Computed values

compound	system	functional	remark	thermochemical threshold energy at 0 K [eV]
dissociative electron ionisation of an isolated RuBr2(CO)2 molecule into RuBr2(CO)⁺, neutral CO and 2 outgoing electrons	-	ωB97M-V//ωB97X-D3(BJ)	not checked against measurements; a ground state's spin is unsure	10.54
gas-phase ion-pair formation e⁻ + AlH2(OSiMe3) → AlH(OSiMe3)⁺ (rearranged) + H⁻ + e⁻	-	r2SCAN-D4//ωB97X-D3(BJ)	not checked against measurements	9.21
dissociative electron capture by gaseous C6F12O to give CF3CFC(O)CF(CF3)2⁻ and atomic fluorine	parent molecule: perfluoro(2-methyl-3-pentanone)	B2GP-PLYP-D3(BJ)//ωB97X-D3(BJ)	not checked against measurements	1.03
the gas-phase dissociative ionization e⁻ + Ti(OMe)4(OH2) → Ti(OMe)4⁺ + H2O + 2 e⁻	-	B2GP-PLYP-D3(BJ)//ωB97X-D3(BJ)	not checked against measurements	9.15
dissociative electron capture by gaseous RuOBr3 to give RuBr3⁻ and atomic oxygen	-	CCSD(T)//ωB97X-D3(BJ)	not checked against measurements; a large triples correction	0.49
the gas-phase ion-pair formation e⁻ + AsH2(tBu) → AsH(tBu)⁺ (rearranged) + H⁻ + e⁻	-	PBE0-D3(BJ)//ωB97X-D3(BJ)	not checked against measurements	10.05
gas-phase electron-impact dissociative ionization ZrH3(SH) + e⁻ → SH⁺ + ZrH3 + 2e⁻	-	CCSD(T)//ωB97X-D3(BJ)	not checked against measurements	14.40
the gas-phase dissociative ionization e⁻ + SiH(NiPr2) → Si(NiPr2)⁺ + H + 2 e⁻	-	B2GP-PLYP-D3(BJ)//ωB97X-D3(BJ)	not checked against measurements	8.95
gas-phase ion-pair formation e⁻ + SiH2(NsBu2) → SiH2⁻ + NsBu2⁺ (rearranged) + e⁻	-	B2GP-PLYP-D3(BJ)//ωB97X-D3(BJ)	not checked against measurements	6.42
reaction AlF2(g) + e⁻ → AlF⁺(g) + F⁻(g) + e⁻	-	PBE0-D3(BJ)//ωB97X-D3(BJ)	not checked against measurements	10.87
electron-induced loss of a singly charged chlorine cation from gas-phase SnCl2(NH2) leaving neutral SnCl(NH2) and 2 free electrons	-	B2GP-PLYP-D3(BJ)//ωB97X-D3(BJ)	not checked against measurements	14.72
gas-phase dissociative electron attachment e⁻ + Htriaz → (CH3)2CHNHNNC(CH3)2 + H⁻	parent molecule: 1,3-diisopropyltriazene	B2GP-PLYP-D3(BJ)//ωB97X-D3(BJ)	not checked against measurements	2.77
gas-phase dissociative electron attachment e⁻ + HfI(NMe2)3 → Hf(NMe2)3 + I⁻	-	B2GP-PLYP-D3(BJ)//ωB97X-D3(BJ)	not checked against measurements	1.52
dissociative attachment (e + TeF → Te + F⁻, gas phase)	-	PBE0-D3(BJ)//ωB97X-D3(BJ)	not checked against measurements	0.21
gas-phase dissociative electron attachment e⁻ + Cu(acac) → Cu⁻ + acac	acac: acetylacetonato	PBE0-D3(BJ)//ωB97X-D3(BJ)	not checked against measurements	2.14
gas-phase dissociative ionization e⁻ + Ir(EtCp)(cod) → Ir(cod) + EtCp⁺ + 2 e⁻	cod: 1,5-cyclooctadiene	B2GP-PLYP-D3(BJ)//ωB97X-D3(BJ)	not checked against measurements; a ground state's spin is unsure	13.11
reaction IrO2(OH)(g) + e⁻ → IrO(OH)⁺(g) + O⁻(g) + e⁻	-	B2GP-PLYP-D3(BJ)//ωB97X-D3(BJ)	not checked against measurements	13.05
gas-phase electron-impact dissociative ionization Cu(OH)2 + e⁻ → OH⁺ + Cu(OH) + 2e⁻	-	r2SCAN-D4//ωB97X-D3(BJ)	not checked against measurements; the double hybrid and the other functionals disagree	16.44
gas-phase dissociative ionization e⁻ + InH2Ph → InH2 + Ph⁺ + 2 e⁻	-	ωB97M-V//ωB97X-D3(BJ)	not checked against measurements	11.30
gas-phase dissociative electron attachment e⁻ + TaCl4(SMe) → TaCl3(SMe) + Cl⁻	-	r2SCAN-D4//ωB97X-D3(BJ)	not checked against measurements	0.17
gas-phase dissociative electron attachment e⁻ + SiF3(NHMe) → SiF3 + NHMe⁻	-	CCSD(T)//ωB97X-D3(BJ)	not checked against measurements	4.41
gas-phase ion-pair formation e⁻ + MoCpMe(CO)3 → MoMe(CO)3⁺ + Cp⁻ + e⁻	-	PBE0-D3(BJ)//ωB97X-D3(BJ)	not checked against measurements	9.65
gas-phase dissociative ionization e⁻ + BMe2Et → BMe2⁺ + C2H5 + 2 e⁻	-	B2GP-PLYP-D3(BJ)//ωB97X-D3(BJ)	not checked against measurements	10.15
gas-phase dissociative ionization e⁻ + SnCl(OMe) → Sn(OMe)⁺ + Cl + 2 e⁻	-	r2SCAN-D4//ωB97X-D3(BJ)	not checked against measurements	10.69